Formula	Space group	System	Theory	Remark	Result	measured
BiSbSeTe2	R3m	sheet, 2 monolayers	DFT (PBE)	-	ionization potential (IP) 5.0 eV	-
Pd2SeTe	P-6m2	(11-20) surface, 8.1 Å film	DFT (PBE)	-	average DOS within approximately ±0.2 eV of the Fermi level 0.568 states/eV per atom	-
ordered PbS0.6Te0.4	R-3m	(11-20) slab, t_film = 4.3 Å	DFT (PBEsol)	-	mean nearest-neighbor separation 2.789 Å; geometric slab thickness excluding atomic radii 2.510 Å; shortest interatomic contact 2.686 Å	-
SnMg2GeO6	R3	neutral Mg vacancy (site 1 of 2), relative to the pure elements, supercell of 40 atoms	PBE+D3	doubtful: it includes the strain energy of another functional's geometry	energy of formation 9.1 eV	-
Ni	Fm-3m	-	r2SCAN meta-GGA	-	average DOS within approximately ±0.4 eV of the Fermi level 1.173 states/eV per atom; spin polarisation in the vicinity of the Fermi level -77.43 %; largest on-site spin moment 0.835 μ_B	ordered moment 0.6 μB (fcc, for Ni, 0 K, neutron diffraction)
cubic boron antimonide	-	(110) slab, t_film = 5.5 Å	r2SCAN+D3(BJ)	-	E_vac − EF 5.2 eV	-
zincblende cadmium telluride	-	(110) slab, t_film = 11.5 Å	DFT (PBEsol)	-	mean nearest-neighbor separation 2.774 Å; geometric slab thickness excluding atomic radii 9.592 Å; shortest interatomic contact 2.754 Å	-
rutile manganese dioxide	-	(100) slab, t_film = 6.7 Å	DFT (PBE)	not the ground state	average DOS within approximately ±0.2 eV of the Fermi level 0.330 states/eV per atom; largest on-site spin moment 2.534 μ_B	-
boron phosphide (BP)	P-6m2	-	rev-vdW-DF2	-	cell length a 3.210 Å; c-axis length 7.156 Å	-
Mo2WTaS5Se3	Pm	-	r2SCAN+rVV10	doubtful	average DOS within approximately ±0.4 eV of the Fermi level 0.236 states/eV per atom	-
AgAu	P-6m2	(11-20) slab, t_film = 5.8 Å	PBEsol+D3(BJ)	-	average DOS within approximately ±0.2 eV of the Fermi level 0.371 states/eV per atom	-
MgBa2	I4/mcm	(101) slab, t_film = 5.6 Å	DFT (PBEsol)	-	average DOS within approximately ±0.2 eV of the Fermi level 1.751 states/eV per atom	-
rocksalt cesium chloride	-	(110) slab, t_film = 4.9 Å	DFT-LDA	doubtful: it includes the strain energy of another functional's geometry	surface energy per unit area 0.2 J m-2	-
cadmium fluoride (CdF2)	-	(111) film, ~10 Å thick, outermost F replaced by Cl	HSE06@PBE	-	computed band gap 4.1 eV	-
hexagonal diamond Si	P63/mmc	neutral Si interstitial, 36-atom cell	r2SCAN meta-GGA	-	maximum host-atom displacement 0.069 Å	-
ordered Zr0.6Ti0.4N	R-3m	neutral N self-interstitial, 40-atom supercell	WC	-	average DOS within approximately ±0.4 eV of the Fermi level 0.352 states/eV per atom	-